First-principles data

AgLi3Si2O6 (P21, no. 4), fixed Li3AgGe2O6 cell by CAM-B3LYP → calculated bandgap 6.98 eV
MgCdSe2 (Pmc21, no. 26) by r2SCAN → calculated bandgap 2.13 eV
B2NP (P-4m2, no. 115), +1.5% isotropic strain within the (110) plane by evGW0@r2SCAN → calculated bandgap 2.16 eV
Sn7Ge3PbSi (P3m1), at 4.5 GPa by PBEsol+D3 → calculated bandgap 0.00 eV
Ga2Se2Te (I41md, no. 109), +4.5% (100) biaxial strain, out-of-plane dimension fixed by HSE06 → calculated bandgap 2.18 eV
LiO2Cl (Cmcm, no. 63), at 3 gigapascals by GW (G0W0@HSE06) → calculated bandgap 6.56 eV
BiAlO3 (C2/m, no. 12), +1% isotropic strain within the (001) plane by GW (G0W0@r2SCAN) → calculated bandgap 4.14 eV
AlCuAu2 (Cmmm, no. 65) by LDA (VWN) → calculated bandgap 0.00 eV